Simulation summary

orthorhombic BaGe2, Bi_{Ge} defect (site 1 of 3), 1 of 32 replaced by hybrid DFT (HSE06) (remark: doubtful: it includes the strain energy of another functional's geometry) → substitution energy 0.51 eV
Pt4CuSe8 in R-3m, No. 166, P_{Se} defect (3-fold site), 1 of 16 replaced by hybrid DFT (HSE06) → substitution energy 0.64 eV
Nb5Te in C2/m, No. 12, I_{Te} defect, 1 of 4 replaced by DFT (r2SCAN) → substitution energy 1.86 eV
vysotskite (PdS) in P42/m, No. 84, Al_{Pd} defect (site 3 of 3), 1 of 16 replaced by hybrid DFT (HSE06) (remark: doubtful: it includes the strain energy of another functional's geometry) → substitution energy -0.52 eV
FeCoP4 in P2/m, C substituting for P (next to 2 Co, 1 Fe and 1 P), 1 in 16 by DFT (r2SCAN) → substitution energy 3.12 eV
HfTe5 in Cmcm, No. 63, Sc_{Hf} defect, 1 of 6 replaced by DFT (r2SCAN) (remark: doubtful: it includes the strain energy of another functional's geometry) → substitution energy -0.44 eV
B1 CdO, Gd_{Cd} defect, 1 of 16 replaced by DFT (PBEsol) (remark: doubtful) → substitution energy -5.51 eV
Ba2IrPt3Ge4 in P-4m2, Cs substituting for Ba, 1 in 8 by DFT (PBEsol) → substitution energy 2.76 eV
In2GaTe2Se in C2, No. 5, I_{Se} defect, 1 of 5 replaced by DFT (PBEsol) → substitution energy 0.16 eV
ScNi2Al3 in P63/mmc, Au substituting for Ni, 1 in 16 by DFT (PBEsol) (remark: doubtful) → substitution energy 0.44 eV
MnWN2 in P63/mmc, No. 194, Cr_{W} defect, 1 of 8 replaced by optPBE-vdW (remark: doubtful: it includes the strain energy of another functional's geometry) → substitution energy -0.26 eV
ilmenite-type ZnGeO3 in R-3, Au substituting for Ge, 1 in 8 by DFT (LDA) (remark: doubtful: it includes the strain energy of another functional's geometry) → substitution energy 6.54 eV
SrSnO3 in Imma, No. 74, Rb_{Sr} defect, 1 of 6 replaced by PET-OMat-S (machine-learned potential) → substitution energy 4.62 eV
Cu3Au-type MnNi3, Pb_{Mn} defect, 1 of 8 replaced by DFT (r2SCAN) (remark: doubtful) → substitution energy 1.95 eV
Ni4Ag3In3 in P-3m1, Ga substituting for In (11-fold site), 1 in 9 by DFT (r2SCAN) → substitution energy 0.04 eV
In2Ga3AlAs6 in P-4m2, Cd substituting for Ga (site 2 of 2), 1 in 6 by hybrid DFT (HSE06) (remark: doubtful: it includes the strain energy of another functional's geometry) → substitution energy 1.33 eV
NbPd3Zn2 in P4/mmm, No. 123, Ti_{Nb} defect, 1 of 4 replaced by N12 (remark: doubtful: it includes the strain energy of another functional's geometry) → substitution energy -0.32 eV
MgH4O2I2 in C2/m, No. 12, Te_{I} defect, 1 of 6 replaced by DFT (PBEsol) → substitution energy 2.56 eV
La4GaSn3 in Pmm2, No. 25, Si_{Ga} defect, 1 of 4 replaced by hybrid DFT (HSE06) → substitution energy -0.03 eV
Ga3NPSb in C2, Se substituting for Sb, 1 in 5 by DFT (PBEsol) (remark: doubtful: it relaxed to a cell whose proportions differ from the given one's by over 8%) → substitution energy -1.13 eV
Ti3Nb2C4 in C2/m, No. 12, Si_{C} defect (next to 1 Nb and 5 Ti), 1 of 12 replaced by hybrid DFT (HSE06) (remark: doubtful: it includes the strain energy of another functional's geometry) → substitution energy 3.37 eV
VMo3Ge5Si3 in Pm, Sb substituting for Ge (site 1 of 5), 1 in 10 by r2SCAN+SOC (remark: doubtful: it includes the strain energy of another functional's geometry) → substitution energy 0.39 eV
Sn2Ge2Se3Te in Pm, No. 6, Sb_{Te} defect (3-fold site), 1 of 4 replaced by hybrid DFT (HSE06) (remark: doubtful: it includes the strain energy of another functional's geometry) → substitution energy 1.26 eV
Sr2Cu3InSn4 in C222, No. 21, Y_{Sr} defect, 1 of 6 replaced by MACE-MPA-0 (machine-learned potential) → substitution energy 0.40 eV
Hg2As3Br in C2/c, No. 15, Al_{Hg} defect, 1 of 12 replaced by DFT (PBEsol) → substitution energy -0.47 eV
TaMoS4 in R3m, No. 160, Fe_{Ta} defect, 1 of 4 replaced by HSE06+D3(BJ) → substitution energy 2.65 eV
Sr2SnO4 in P42/ncm, No. 138, Pb_{Sr} defect, 1 of 8 replaced by DFT (LDA) (remark: doubtful: it includes the strain energy of another functional's geometry) → substitution energy 4.15 eV
Nb3Ga2C in P4132, No. 213, vanadium-on-niobium substitution, 1 of 12 replaced by SCAN+rVV10 (remark: doubtful: it includes the strain energy of another functional's geometry) → substitution energy 0.26 eV
Cu2Cr3TaS8 in P2/m, Ti substituting for Cr (site 2 of 2), 1 in 6 by SevenNet-0 (machine-learned potential) (remark: not the ground state) → substitution energy -2.09 eV
Ti2V2GeSi in P4mm, No. 99, Ta_{V} defect, 1 of 8 replaced by r2SCAN+SOC → substitution energy 0.46 eV
cotunnite HfO2 in Pnma, Cd substituting for Hf, 1 in 8 by r2SCAN+rVV10 → substitution energy 10.97 eV
LiFeSi2O6 pyroxene in C2/c, No. 15, Ge_{Fe} defect, 1 of 4 replaced by r2SCAN+rVV10 (remark: not the ground state) → substitution energy 0.15 eV